Computed values

Crystal & Case & Method & Remark & Result \\
\hline
t-Hf$_{0.5}$Zr$_{0.5}$O$_{2}$:Ba (P42/nmc) with 6.25% Ba on the cation sublattice and 3.12% charge-compensating V_O on the O sublattice & epitaxially strained to the (111) plane of the polar phase at +2% biaxial strain, in its own lowest-energy orientation, single Hf$_{15}$Zr$_{15}$Ba$_{2}$O$_{62}$ SQS & r2SCAN & not checked against measurements; the tetragonal cell is distorted, and is tetragonal only on average & shortest axis of the pseudocubic unit cell 5.162 angstrom; intermediate pseudocubic lattice parameter 5.192 angstrom; pseudocubic long-axis length 5.269 angstrom \\
the gas-phase dissociative electron attachment e⁻ + SOF3 → SOF2⁻ + F & - & B2GP-PLYP-D3(BJ)//ωB97X-D3(BJ) & not checked against measurements & thermochemical threshold E$_{th}$(0 K) -0.32 eV \\
clean TiN(100) surface & recoil ejection of N from the surface, kick 50° from the outward normal at a random open azimuth to the N atom, which has 5 N-Ti bonds to the surface and is outermost, 0.71 nm² cell at 0 K, one trajectory after a recoil of 12.61 eV & r2SCAN molecular dynamics & - & increase in potential energy at t = 6.34 fs 2.23 eV; increase in potential energy at t = 12.65 fs 3.76 eV; increase in potential energy at t = 18.67 fs 5.05 eV; increase in potential energy at t = 26.6 fs 7.02 eV; increase in potential energy at t = 37.5 fs 8.37 eV; increase in potential energy at t = 51.65 fs 8.70 eV \\
bare RuAl(110) & C atom (in C10H9Co2O4; bonded to 2 C and 2 Co) of reacted dicobalt hexacarbonyl tert-butylacetylene (split into C10H9Co2O4 (on Al and Ru), 2 × CO (on Ru) and H (on Ru)), coverage 1.00 per nm² & r2SCAN+rVV10 & other products may be lower & d$_{min}$(C–C) 1.36 angstrom; largest bonded C–C distance 1.50 angstrom; minimum C–Co bond length 1.99 angstrom; max. C-Co bond distance 2.00 angstrom; z coordinate relative to the highest non-hydrogen atom of the slab without adsorbate 2.8 angstrom \\